Simulation summary

Crystal	Space group	System	Method	Remark	Result
amorphous SiO2 with a surface concentration of 1.4 free –OH sites/nm²	-	etch step (*O)3Si(OH) + HF(g) + H2O(g) → (*O)2SiF(OH) + *OH + H2O(g) (HF breaking the Si-O back bond, with H2O as the proton's relay), Si site with initial Si-O bond lengths of 1.62, 1.63, 1.65 and 1.66 Å, cleavage of the 1.66 Å bond, 1.45 nm² surface cell	HSE06-D3(BJ)//r²SCAN+rVV10	r2SCAN+rVV10 missed its lab check on barriers; one patch of a glass that a learned potential made; one site of one small amorphous model; other bonds change too; the surface is metastable, as it has a lower form	overall energy barrier (largest increase from any state to a subsequent one, including desorption) 0.64 eV
Mo2N (dimolybdenum nitride)	I41/amd	freestanding 0.75 nm thick membrane with (101) surface orientation, made, 12-atomic-layer slab, Mo-terminated on both sides, unrelaxed spacing of 0.94 Å to the subsurface Mo/N layer, T = 300 K, transport along [1-1-1]	PBEsol + non-self-consistent spin-orbit coupling on rescaled r²SCAN geometries	not checked against measurements	ballistic electrical conductance per unit width with a rigid -0.2 eV shift of the Fermi level 6.20 G₀/nm; ballistic electrical conductance per unit width with a rigid -0.1 eV shift of the Fermi level 5.14 G₀/nm; ballistic electrical conductance per unit width with a rigid +0.1 eV shift of the Fermi level 5.26 G₀/nm; ballistic electrical conductance per unit width with a rigid +0.2 eV shift of the Fermi level 4.40 G₀/nm
rock salt GaN with Zn on 25% of the cation sites and Hf on 25% of the cation sites	-	stress-free, one quasi-random Ga24Zn12Hf12N48 cell	r²SCAN+rVV10	-	Bader charge of Ga (average) 1.71 e; Bader charge of Hf (average) 2.43 e; Bader charge of Zn (average) 1.17 e; Bader charge of N (average) -1.75 e
Pt ad-cluster of 3 atoms on a freestanding MoS2 sheet one layer thick, lacking one in 16 of its top S atoms	-	most stable configuration found, no reaction with the surface	GGA-PBEsol	the same calculation in r2SCAN+rVV10 missed its lab check	excess energy per atom relative to the bulk metal 1.32 eV
gas-phase dissociative ionization e⁻ + MoMeCl4 → MoMeCl3⁺ + Cl + 2 e⁻	-	-	CCSD(T)//ωB97X-D3(BJ)	not checked against measurements; some of this molecule's thresholds have a large triples correction	thermochemical threshold at 0 K 10.57 eV
gas-phase reaction Ta(NEt2)5 → Ta(NEt2)4 + NEt2	-	-	ωB97M-V//PBE0-D3(BJ)	not checked against measurements	bond-breaking enthalpy at 298 K 257.1 kJ/mol; Gibbs free energy of reaction at 298 K and 1 bar 180 kJ/mol; Gibbs free energy of reaction at 500 K and 1 bar 131 kJ/mol; Gibbs free energy of reaction at 700 K and 1 bar 84 kJ/mol
amorphous In-Ga-Zn-O (In:Ga:Zn = 2:1:1)	-	Ga atom (bonded to 4 O; 3.77 Å from the defect) at interstitial H (charge -1; as a hydroxyl; nearest metals Zn at 2.5 Å, Zn at 2.6 Å, In at 2.6 Å, In at 2.8 Å and Ga at 2.8 Å)	HSE06 on r²SCAN geometries	such values missed their lab check; a learned potential made the glass; metals trap two of the electrons, and in HSE06 such forms are almost never as stable as charge +1; includes a lasting rearrangement of the glass	⁷¹Ga NMR quadrupolar coupling parameter C_Q 11.9 MHz
wurtzite BeO	P63mc	Mo on Be's site	r²SCAN with HSE06 band edges	a further charge may be stable	lowest thermodynamically stable charge state -4 e
reaction AlH3(N(CH3)3)* → AlH2(N(CH3)3)* + H* on Al-terminated θ-CuAl2(001) precovered with 21.9 Cu per nm²	-	1.46 nm² surface supercell	r²SCAN+rVV10//rev-vdW-DF2	the same calculation in rev-vdW-DF2 missed its lab check on clean surfaces' barriers; the layer has a lower arrangement that the search missed; the barrier may be far too high, as the path may not begin at the reactant's lowest pose; the surface itself rearranges; counts from the reactant's rearranged layer; the top may be too high, as its layer is in a higher form than the reactant's; the layer is metastable; the top lies below the separated reactants or products	transition-state energy referenced to the vapor-phase reactant -3.25 eV; ΔΔE_TS (covered − clean, each vs. gas phase) -1.89 eV
the gas-phase dissociation GeBrI⁻ → GeI⁻ + Br	-	-	ωB97M-V//ωB97X-D3(BJ)	not checked against measurements	E_diss at 0 K 3.57 eV
bare Mo(110) versus amorphous Si3N4 with 4.3 F and 4.3 NH per nm²	-	initial uptake of MoF6 with no inhibitor, gas-phase precursor at a pressure of 10 Pa	transition-state theory on rev-vdW-DF2//r²SCAN+rVV10 (no better than guessing on published processes)	this method missed its lab check on sticking probabilities; first steps on ideal surfaces, not a film's selectivity; one patch of a glass that a learned potential made; the limits are for a further step that takes 1 s or no time; the slab has a lower form; this approach missed its lab check on selectivity; uptake on Mo(110) may be too high	lower limit of log10 of the uptake rate on Mo(110) over that on fluorinated Si3N4 (250 °C) 0.0; lower limit of log10 of the uptake rate on Mo(110) over that on fluorinated Si3N4 (400 °C) 0.0; lower limit of log10 of the uptake rate on Mo(110) over that on fluorinated Si3N4 (550 °C) 0.0; upper limit of log10 of the uptake rate on Mo(110) over that on fluorinated Si3N4 (250 °C) 8.5; upper limit of log10 of the uptake rate on Mo(110) over that on fluorinated Si3N4 (400 °C) 8.8; upper limit of log10 of the uptake rate on Mo(110) over that on fluorinated Si3N4 (550 °C) 7.9
O-bound H⁺ at the 180° DW on (100) in o-Hf0.5Zr0.5O2 (Pca2_1)	-	tetragonal pattern maintained, in-register polar layers, cation planes alternating along the c axis, defect charge +1, position (0.25, 0.75, 0.25) in nonpolar parent coordinates, O site with CN = 3, DW area per defect 51 Å²	HSE06 on r²SCAN+rVV10 geometries	not checked against measurements; the fixed cell favours places midway through a step; uncorrected for its images' field, which can attract the wall	defect-to-DW binding energy (positive means attraction) 0.065 eV